Computed values

* CsSbO3 (space group R-3): diffusion Monte Carlo on cohesion (with LDA's fixed nodes) E$_{coh}$ (DMC) 4.19 eV atom⁻¹
* 24R-SiC (space group R3m): diffusion Monte Carlo on cohesion (with LDA's fixed nodes) E$_{coh}$ (DMC) 6.50 eV atom⁻¹; vs lab value: SiC (phase not stated): cohesive energy 1230 kJ/mol, or 6.374 eV per atom (enthalpy of atomization)
* Ba$_3$As$_2$P (space group P-62m, no. 189): diffusion Monte Carlo on cohesion (with LDA's fixed nodes) E$_{coh}$ (DMC) 3.71 eV atom⁻¹
* K$_3$BS$_3$ (space group P2$_1$/c, no. 14): diffusion Monte Carlo on cohesion (with LDA's fixed nodes) E$_{coh}$ (DMC) 3.74 eV atom⁻¹